Simulation summary

According to TASK, Zn_Hf point defect close to the interface of amorphous HfO2 on amorphous InGa3Zn2O8 (distance to interface 2 = 5.6 Å, in a-HfO2, O coordination number 7) (remark: one site in one model; a metastable level in HSE06; the glass itself may hold the carrier; includes a wider rearrangement of the stack; involves a charge at which the stack's own anions bond to each other; not converged with the cell's size; the same calculation in HSE06 missed its lab check) has a transition level above valence band of amorphous InGa3Zn2O8 (0/-1) of 0.38 eV.